Simulation summary

* As2 Ga5 N2 Sb1 (space group R3m, no. 160): GGA-PBEsol calculated E$_{g}$ 0.0 eV
* tetragonal silver gallium sulfide, +1.6% biaxial strain in the (110) plane: GLLB-SC calculated direct band gap 2.241 eV [experiment: unstrained AgGaS2 (I-42d): band gap 2.56 eV]
* As2 Cu1 In3 S2 (space group P$\bar{4}$m2, no. 115): GGA-PBEsol C44 32.25 GPa, Poisson's ratio (Hill) 0.331, v$_{L}$ (polycrystal) 4.288 km/s, isotropic aggregate V$_{S}$ 2.157 km/s, elastic Debye temperature θ$_{D}$ 248.7 K
* Ge10 Pb1 Sn5 (space group P3m1, no. 156), +2% biaxial strain in the (0001) plane, other dimensions held: r²SCAN calculated E$_{g}$ 0.0 eV
* Fe1 Ni2 Ti1 (space group I4/mmm, no. 139), on the lattice of TiFePt2: GGA-PBEsol (remark: doubtful) mean density of states in a window of roughly ±0.2 eV centred on E$_{F}$ 0.881 states/eV per atom, mean Fermi speed 2.852 10⁵ m/s, spin polarization near the Fermi level -53.19 %, G$_{H}$ 49.53 GPa, VRH Young's modulus 120.0 GPa, C11 103.5 GPa
* ordered CaAl$_{1.5}$Ga$_{2.5}$ (space group P2, no. 3): optPBE-vdW mean density of states in a window of roughly ±0.2 eV centred on E$_{F}$ 0.217 states/eV per atom, energy per atom referenced to the C222 atomic arrangement 36.78 meV per atom
* C$_{10}$H$_{4}$F$_{2}$O$_{2}$Te (space group Pnma, no. 62): HSE06+D3 (remark: doubtful) effective mass of electrons 2.60 m0
* F1 Ir1 S1 (space group P3m1, no. 156): rev-vdW-DF2 effective mass of electrons 1.20 m0
* Mo1 Nb4 Ti1 (space group F$\bar{4}$3m, no. 216), on the lattice of TiV4Mo: r²SCAN B$_{0}$ 382 GPa
* W1 Zr8 (space group I4/mmm, no. 139): HSE volume 22 Å^3/atom
* Bi1 Ca1 Cu1 (space group P4/nmm, no. 129): HSE03 calculated E$_{g}$ 0.0 eV
* Nb7 Ru1 (space group Im$\bar{3}$m, no. 229): MACE-MPA-0 (machine-learned potential) (remark: without LO-TO splitting) highest Γ-point phonon frequency 218 cm⁻¹
* C$_{6}$H$_{8}$Te$_{4}$ (space group P1, no. 1), at 4 GPa: r²SCAN+rVV10 hole effective mass m$_{h}$* harmonically averaged over directions 0.875 m0
* Fe3 N2 (space group I4/mmm, no. 139), spins ferromagnetic: HSE calculated E$_{g}$ 0.0 eV
* Au1 C2 Fe4 Ge1 (space group P$\bar{6}$m2, no. 187): HISS mean density of states in a window of roughly ±0.2 eV centred on E$_{F}$ 0.237 states/eV per atom, spin polarization near the Fermi level 28.83 %, maximum local spin moment 3.302 μB
* tetragonal zircon bismuth vanadate, -0.8% biaxial strain in the (100) plane: r²SCAN hole effective mass m$_{h}$* harmonically averaged over directions 0.740 m0, elastic strain energy 1.930 meV per atom, average in-plane stress (σ$_{xx}$ + σ$_{yy}$)/2 (tensile > 0) -2.448 GPa